{"formula": "CoMg4", "sg": "Ibam", "xc": "r2SCAN", "remark": "doubtful", "formation energy per atom [eV atom⁻¹]": 0.1}
{"formula": "C6H7NO3", "sg": "P21/m", "xc": "LDA", "remark": "doubtful: it includes the strain energy of another functional's geometry", "formation energy per atom [eV atom⁻¹]": -0.4}
{"formula": "TlCaSbBr6", "sg": "P312", "xc": "HSE06", "formation energy per atom [eV atom⁻¹]": -1.3}
{"formula": "ScNa2SbTe4", "sg": "P2/m", "xc": "LDA", "remark": "doubtful: it includes the strain energy of another functional's geometry", "formation energy per atom [eV atom⁻¹]": -0.8}
{"formula": "TiF3Cl", "sg": "Pm-3m", "xc": "LAK", "formation energy per atom [eV atom⁻¹]": -2.7}
{"formula": "AlGa2As2Sb", "sg": "P3m1", "xc": "PET-OMAD-S (machine-learned potential)", "formation energy per atom [eV atom⁻¹]": -0.2}
{"formula": "CsPbBr3", "sg": "I4/mcm", "xc": "r2SCAN-L", "formation energy per atom [eV atom⁻¹]": -1.6}
{"formula": "PdCu2PtLa4", "sg": "Pmm2", "xc": "OFR2", "remark": "doubtful: it includes the strain energy of another functional's geometry", "formation energy per atom [eV atom⁻¹]": -0.6}
{"formula": "Sn2PtS6", "sg": "P-3m1", "xc": "RPA@r2SCAN", "formation energy per atom [eV atom⁻¹]": -0.6}
{"formula": "BiSnSe2", "sg": "P2_1/m", "xc": "PBEsol", "formation energy per atom [eV atom⁻¹]": -0.3}
{"formula": "KLiTlAs", "sg": "R3m", "xc": "r2SCAN", "formation energy per atom [eV atom⁻¹]": -0.5}
{"formula": "AgNiRhCo", "sg": "Cmm2", "xc": "optPBE-vdW", "remark": "doubtful: it includes the strain energy of another functional's geometry", "formation energy per atom [eV atom⁻¹]": 0.3}
{"formula": "MoNb2O8", "sg": "Cmm2", "xc": "WC", "formation energy per atom [eV atom⁻¹]": -2.5}
{"formula": "Na2H2Te", "sg": "C2/c", "xc": "AM05", "formation energy per atom [eV atom⁻¹]": -0.5}
{"formula": "K2InYI6", "sg": "R3", "xc": "PBEsol", "formation energy per atom [eV atom⁻¹]": -1.4}
{"formula": "Pt3ZnPbSb", "sg": "Cm", "xc": "r2SCAN", "formation energy per atom [eV atom⁻¹]": -0.4}